Calculated properties

## third transition state of NH2O⁻ attack on the silicon nitride model cluster SiF3-N(SiH3)2 in aqueous solution (Si–N cleavage pathway), 3 further explicit waters, etchant at 1 mol/L, associative path; at this point: Si-N breaks
ωB97M-V/SMD//B3LYP-D4 results
WBI of the Si–N bond to the leaving group: 0.69
IAO atomic charge at the Si centre: 1.93 e
IAO charge on the leaving N: -1.31 e

## ordered Hf0.5Zr0.5O2 in Pc, #7, O interstitial (O_i), polar orthorhombic phase, Hf and Zr in alternate (001) planes, charge 0, at a 3-fold site of O, C1 symmetry, local vibrational mode: the only one, mainly a stretch of O-O
RPBE at r²SCAN's lattice results
remark: its lab check passed, but had no case like this; the structure may be metastable in r2SCAN
wave number within the harmonic approximation: 908 1/cm

## H-covered AlN(0001)-2×2 with N adatoms, reaction NH2(g) + H* → NH3(g) (abstraction by a radical) at a surface N adatom, 1.00 nm² cell
rev-vdW-DF2//r²SCAN+rVV10 results
remark: r2SCAN+rVV10 missed its lab check on barriers; no saddle was found; the barrier may be largely the molecule's release from another site; the surface has already gained unpaired spins
activation energy with respect to the adsorbed reactant: 2.17 eV

## Si(110), with one H on each top Si atom, reaction Si-H* + BCl3 → Si-BCl2* + HCl, 1.25 nm² cell, gas at 10 Pa
transition-state theory on ωB97M-V//r²SCAN+rVV10 results
remark: r2SCAN+rVV10 missed its lab check on sticking probabilities; with estimated vibrations
log10(k/s⁻¹) from the adsorbed state at 250 °C: -9.7

## pristine NiSi(010) in the Pnma setting with b as the smallest lattice parameter, surface Si atom (bonded to 4 Ni and Si, and to F of the adsorbate; 0.1 Å above the adsorbate-free surface's top heavy atom; one of 2 alike) beside reacted XeF2 (split into Xe (on Ni) and 2 × F (on Si)), surface coverage 0.89 nm⁻²
r²SCAN+rVV10 results
remark: the thin slab distorts; the surface is metastable, as it has a lower form; other products may be lower
distance from Si to its nearest bonded Ni neighbour: 2.28 Å
maximum bond distance r_max(Si–Ni): 2.44 Å
silicon–silicon bond length: 2.47 Å
silicon–fluorine bond distance to the adsorbate: 1.61 Å

## NH2(ads) on bare α-phase MoO3(010), undissociated, 0.77 molecules/nm²
r²SCAN+rVV10 results
slab deformation energy: 2.43 eV
E_def(adsorbate): 0.09 eV
interaction term of the adsorption energy, with adsorbate and surface in their deformed geometries: -3.58 eV
change in nonlocal dispersion energy on adsorption: -0.15 eV
zero-point energy change upon adsorption (ΔZPE): 0.28 eV
top harmonic vibrational wavenumber of the adsorbate: 3508 1/cm

## gaseous TaCl(OEt), name: chloro(ethoxo)tantalum
ωB97X-D3(BJ) results
remark: a ground state's spin is unsure
Hirshfeld charge of the tantalum atom: 0.31 e
Hirshfeld charge of the chlorine atom: -0.21 e
sum of Hirshfeld atomic charges over the ethoxo ligand: -0.10 e
unpaired spin population on tantalum from Hirshfeld analysis: 1.00
unpaired spin population on chlorine from Hirshfeld analysis: 0.00
spin population on the ethoxido ligand from Hirshfeld analysis: 0.00

## substrate-free HfO2 film 7 cation layers thick, cut parallel to the (001) plane of the monoclinic P21/c crystal, clean surface
one-shot HSE06 on r²SCAN+rVV10 orbitals and geometries results
remark: not checked against measurements; the k-mesh can miss a band edge
bulk-referenced electron affinity (average of the two surfaces): 2.75 eV

## gas-phase dissociation InMe2(CH2SiMe3)⁻ → InMe(CH2SiMe3)⁻ + CH3
ωB97M-V//ωB97X-D3(BJ) results
remark: not checked against measurements
reaction energy for dissociation at 0 K: 1.68 eV

## AbBcA BaCcB → AbBcA CbAaC sliding pathway of bilayer α-In2Se3 with its four-coordinate sides on the outside, anion sites in capitals, lowest plane first, at a biaxial strain of +1%
LDA results
remark: not checked against measurements
line energy of a shear domain wall in the Frenkel-Kontorova model: 0.743 eV/nm
γDW (tensile, Frenkel-Kontorova): 1.353 eV/nm
tensile domain wall width (Frenkel-Kontorova model): 5.41 nm

## the gas-phase dissociation C2HF → C2F + H, parent molecule: fluoroacetylene
ωB97M-V//ωB97X-D3(BJ) results
remark: not checked against measurements
bond strength (BDE, 0 K): 5.65 eV

## gas-phase abstraction Ru(CH2CHCHCH2)(PhEt) + CH3 → Ru(cyclo[C(CH2CH2)CHCHCHCHCH])(CH2CHCHCH2) + CH4, PhEt: ethylbenzene
ωB97M-V//ωB97X-D3(BJ) results
remark: this method missed its lab check on transition metals' reaction enthalpies
enthalpy of reaction at 298 K: -16.6 kJ/mol
reaction Gibbs energy ΔrG at 100 °C and 1 bar: -15.3 kJ/mol
reaction Gibbs energy ΔrG at 200 °C and 1 bar: -15.1 kJ/mol
reaction Gibbs energy ΔrG at 300 °C and 1 bar: -15.0 kJ/mol
reaction Gibbs energy ΔrG at 400 °C and 1 bar: -14.8 kJ/mol

## the gas-phase reaction SiI4 + H2S → SiI3(SH) + HI
ωB97M-V//PBE0-D3(BJ) results
remark: not checked against measurements; the barrier from the reactants' complex may be much higher
one-step barrier height in enthalpy at 298 K with respect to the free reactants: 138.7 kJ/mol
ΔG‡ (298 K, 1 bar), one step, relative to separated reactants: 179 kJ/mol
ΔG‡ (500 K, 1 bar), one step, relative to separated reactants: 207 kJ/mol
ΔG‡ (700 K, 1 bar), one step, relative to separated reactants: 234 kJ/mol

## e + AlO(OH) → O + Al(OH)+ + 2e (dissociative ionization, gas phase)
CCSD(T)//ωB97X-D3(BJ) results
remark: not checked against measurements
thermodynamic threshold (T = 0 K): 13.32 eV

## Al at the coincidence boundary between Mo (001) and TiN (001), 1 solute per 0.79 nm², 8:9 surface unit cell match, twist angle 45°, TiN strain -0.7% and -0.7%
PBEsol results
remark: not checked against measurements; an idealized interface, with no sites tried inside the TiN
energy change on moving the solute from a substitutional site in bulk Mo to the most stable segregation site: -1.00 eV

## InAs, Pb-on-In substitution (Pb_In), under the most favourable growth conditions for the dopant, Δμ_Pb = -0.17 eV and Δμ_In = -0.72 eV relative to the elemental phases
r²SCAN+rVV10 with HSE06 band edges + a hydrogenic model with r²SCAN's band mass results
remark: not checked against measurements
formation energy in the 0 charge state with the Fermi level at the valence band maximum: 0.49 eV

## gaseous GeMe(OH)3, name: trihydroxy(methyl)germane
binary-encounter-Bethe (BEB) theory on Hartree-Fock orbitals with an ωB97M-V threshold results
remark: not checked against measurements
electron-impact ionization rate constant (Maxwellian EEDF, Te = 2 eV): 9e-17 m³/s
electron-impact ionization rate constant (Maxwellian EEDF, Te = 3 eV): 1e-15 m³/s
electron-impact ionization rate constant (Maxwellian EEDF, Te = 5 eV): 8.9e-15 m³/s
electron-impact ionization rate constant (Maxwellian EEDF, Te = 10 eV): 5.8e-14 m³/s

## Heusler Cu2ScAl
r²SCAN results
remark: not checked against measurements
PDOS_Cu-d(EF)/ΣPDOS(EF): 16 %

## α-quartz SiO2, O interstitial (O_i), charge +1, spin 1/2, about C1 symmetry, nucleus: O with 1 O at 1.31 Å and 1 Si at 1.77 Å, part of the defect, 1.31 Å from the atom with the most spin
HSE06 results
p-projected spin magnetization within the atom's PAW sphere: 0.398 electrons

## low-density amorphous InGaZnO4 (5.53 g/cm³) with an O vacancy
r²SCAN results
remark: a learned potential made the glass; not checked against measurements; the RPA puts such levels lower in energy
standard deviation over samples of the +2/0 occupancy level, each charge at its most stable site: 0.11 eV

## the reaction MoOCl4* + SiH3* → MoOCl3* + SiH3Cl* on Mo/Si-terminated tetragonal MoSi2(110)
rev-vdW-DF2 results
remark: the barrier may be too low, as DFT didn't follow the whole path
transition-state Mo–Cl bond length for the bond being broken: 3.01 Å
forming Cl-Si bond distance at the TS: 2.77 Å
ν‡ (magnitude of the imaginary frequency, fixed slab): 99 1/cm
q_ads(TS), net Bader charge: -1.51 e
ZPVE correction to the forward barrier height: 0.00 eV

## gas-phase dissociative ionization e⁻ + PhCN → Ph⁺ + CN + 2 e⁻, parent molecule: benzonitrile
B2GP-PLYP-D3(BJ)//ωB97X-D3(BJ) results
remark: this method's mean absolute error is over its lab check's limit
thermodynamic threshold (T = 0 K): 14.13 eV

## alpha-Al2O3 in R-3c, #167, F-on-O substitution paired with a missing O atom (F_O–v_O), charge -1, atom: Al with 3 O at 1.96 to 2.12 Å and 1 Al at 2.46 Å, 1.2 Å from the defect
r²SCAN ΔSCF results
remark: such values missed their lab check, which had only other elements
ΔEB(Al 2p) relative to the perfect crystal: -2.78 eV
initial-state component of the aluminum 2p XPS chemical shift, referenced to the defect-free host: -1.89 eV
final-state term of the Al 2p CLS (referenced to the defect-free bulk): -0.89 eV

## OH-terminated a-WO3 (4.1 OH/nm²) as a model for tungsten native oxide, Mo(C6H6)2 adsorbed, 1.46 nm² of surface per supercell
r²SCAN+rVV10 results
remark: an electron probably moves on adsorption; may be too low, as electrons probably enter the slab's coarsely sampled conduction band; one patch of a glass that a learned potential made; the adsorbed molecule is an ion
change in the cell's dipole moment on adsorption (positive if its positive end points outward): 1.79 e Å
vibrational zero-point term in the adsorption energy: 0.07 eV
harmonic ΔS of adsorption at 250 °C and 1 bar: -164 J/(mol K)